formula; case; method; remark; result
a-In-Zn-O (cation ratio In:Zn = 1:3); Zn atom (bonded to 4 O at 1.91 to 2.02 Å), defect-free, quenched sample 7; DFT-r2SCAN; "such values missed their lab check; a learned potential made the glass"; "quadrupole coupling C_Q of ⁶⁷Zn -14.4 MHz; field-gradient asymmetry η 0.77"
amorphous In-Ga-Zn-O (In:Ga:Zn = 2:1:2); "Zn atom (bonded to 5 O; 3.01 Å from the defect) at an O vacancy with one H 2.9 Å away (charge -1; as H on metal; the missing O was bonded to 2 Ga and 1 Zn; the metals nearest to the vacant site are In at 2.1 Å, In at 2.1 Å, Zn at 2.2 Å, Zn at 3.3 Å and Ga at 3.4 Å)"; DFT-r2SCAN; "such values missed their lab check; a learned potential made the glass; it may ionize in a larger cell; metals trap two of the electrons, and in HSE06 such forms are almost never as stable as charge +1; includes a lasting rearrangement of the glass"; "quadrupole coupling C_Q of ⁶⁷Zn -24.6 MHz; field-gradient asymmetry η 0.37"
a-Ga-Zn-O (cation ratio Ga:Zn = 1:1); "Zn atom (bonded to 5 O; 2.60 Å from the defect) at interstitial H (charge +1; as a hydroxyl; nearest metals Zn at 2.5 Å, Ga at 2.5 Å, Zn at 2.5 Å, Zn at 2.6 Å and Ga at 2.8 Å)"; DFT-r2SCAN; "such values missed their lab check; a learned potential made the glass; includes a lasting rearrangement of the glass; the sign means little, as η is near 1"; "quadrupole coupling C_Q of ⁶⁷Zn 19.3 MHz; field-gradient asymmetry η 0.92"
amorphous In-Zn oxide (In:Zn = 2:1); "Zn atom (bonded to 4 O; to 5 O without the defect; 2.38 Å from the defect) at an O vacancy (charge +2; the missing O was bonded to 3 In and 1 Zn; nearest metals In at 2.3 Å, Zn at 2.4 Å, In at 2.7 Å, In at 2.8 Å and In at 3.0 Å)"; HSE06 on r2SCAN geometries; "such values missed their lab check; a learned potential made the glass; includes a lasting rearrangement of the glass"; quadrupole coupling C_Q of ⁶⁷Zn 30.6 MHz